Calculated properties

- cubic Nb6VPt (space group Pm-3, #200): PET-OMat-S (machine-learned potential) Voigt–Reuss–Hill shear modulus 68.92 GPa, Young's modulus E in the Hill approximation 183.3 GPa, C11 321.1 GPa, C12 108.5 GPa, C44 51.20 GPa, ν_VRH 0.330
- orthorhombic W2IrCu (space group Fmmm, #69): DFT-PBEsol average DOS within approximately ±0.4 eV of the Fermi level 0.916 states/eV per atom
- rhombohedral HfHgS2 (space group R-3m, #166): DFT-r2SCAN (remark: doubtful: the gap is so narrow that the bands may be inverted) direction-averaged hole mass m_h (harmonic mean) 0.712 m_e
- monoclinic BiPTe2S (space group P2/m, #10): HSE06+D3(BJ) (remark: doubtful: the gap is so narrow that the bands may be inverted) electron effective mass 0.09 m_e
- tetragonal Ni6SnAs (space group P4/mmm, #123): DFT-r2SCAN a-axis length 3.624 Å, c 7.218 Å, ρ 9.559 g/cm3, mean nearest-neighbour distance 2.508 Å
- trigonal Hf4ZrS9Te (space group P3m1, #156), uniaxial strain ∥ [11-20]: +3%: rVV10 average DOS within approximately ±0.4 eV of the Fermi level 0.219 states/eV per atom, energy relative to the unstrained structure 7.040 meV atom⁻¹, σ (uniaxial, tension positive) 3.225 GPa
- cubic Cu2Se (space group Pn-3m, #224): DFT-PBEsol lowest optical-branch frequency at the BZ center (negative for an imaginary mode) -40.90 cm-1
- C54 TiGe2 (space group Fddd, #70), uniaxial strain ∥ [001]: -0.5%: DFT (LDA) (remark: without LO-TO splitting) highest-frequency Γ mode without LO–TO splitting 329 cm-1
- ScPtPd2 (space group P4/mmm), at 5 GPa: DFT-HSE06 lowest optical-branch frequency at the BZ center (negative for an imaginary mode) 131.2 cm-1
- rhombohedral TlIO3 (space group R3m, #160): DFT-PBEsol lowest optical-branch frequency at the BZ center (negative for an imaginary mode) 45.79 cm-1
- rhombohedral ZnHfO3 (space group R-3, #148): LDA+U cell volume per atom 11 A^3/atom
- trigonal MgYAu2Cd2 (space group P-3m1, #164), ε_biax = +1.5% in the (0001) plane: HSE12 average DOS within approximately ±0.2 eV of the Fermi level 0.371 states/eV per atom, energy relative to the unstrained structure 5.901 meV atom⁻¹, mean in-plane stress σ_∥ (positive = tensile) 2.881 GPa